Calculated properties

Within r2SCAN+rVV10, MgTe (No. 176) is found to have an average Mg Bader charge of 1.61 e and an average Te Bader charge of -1.61 e. Within r2SCAN+rVV10, TaTe2 (C2/m) is found to have an average Ta Bader charge of 1.25 e and an average Te Bader charge of -0.62 e. Within DFT (r2SCAN), La3AgAu2 (P4/mmm) is found to have an average La Bader charge of 1.44 e, an average Ag Bader charge of -1.22 e and an average Au Bader charge of -1.55 e. Rb₂Se₂ (No. 189) was studied in r2SCAN+rVV10, where its average Rb Bader charge equals 0.79 e and its average Se Bader charge equals -0.79 e.